Calculated properties

Compound	Symmetry	Method	Result
UCr2K3Te6	C2/m	r2SCAN+rVV10	magnetisation μ_0M 0.28 T
ordered MoSe1.5S0.5	P3m1	r2SCAN+rVV10 shifted to the HSE06 gap	ordinary index n_o at 589 nm (E ⊥ c) 4.86; index of refraction along c at a wavelength of 589 nm 3.41
NbOF3	Aem2	r2SCAN+rVV10	Nb 4d orbital occupancy per atom 2.3; occupied Nb 4d band center relative to the valence band maximum -3.47 eV; O 2p orbital occupancy per atom 4.7; occupied O 2p band center relative to the valence band maximum -1.78 eV; F 2p orbital occupancy per atom 5.5; occupied F 2p band center relative to the valence band maximum -2.34 eV
Na5USe5	C2/m	r2SCAN+rVV10	NN U–Se separation 2.73 Å; NN Na–Se separation 2.80 Å